First-principles data

β-Si3N4(0001) with 6.0 NH2 and 6.0 NH per nm², band of the symmetric N-H stretch of NH2 bonded to Hf (one mode per cell) at the reacting site after the step N-HfCl3* + NH3 → N-HfCl2(NH2)* + HCl (earlier: HfCl4 binds at N-H and loses Cl as HCl), 1.5 nm² cell / rev-vdW-DF2 (remark: such values missed their lab check in r2SCAN+rVV10; the product may have lower forms) / harmonic frequency 3342 cm-1
clean (2 × 1) Si(001) surface, band of the Si-H stretch of SiH3 bonded to Si (the lower in wavenumber of 2 such; one mode per cell) at the reacting site after the step Si2H6(g) → Si2H5* + H* (at the two atoms of one dimer (bare Si and bare C)), cell covering 2.4 square nanometres / rev-vdW-DF2 (remark: the product may have lower forms) / harmonic frequency 2005 cm-1
amorphous SiO2 with 4.1 OH/nm², band of the Si-O stretch of O bonded to Hf and Si (mixed with the motion of the slab's own bonds; one mode per cell) at the reacting site before the step O-H* + O-HfCl3* → (O)2HfCl2* + HCl (earlier: HfCl4 binds at O-H and loses Cl as HCl), cell covering 1.5 square nanometres / GGA-PBEsol (remark: such values missed their lab check in r2SCAN+rVV10; one small patch, and a learned potential made the glass) / harmonic frequency 1056 cm-1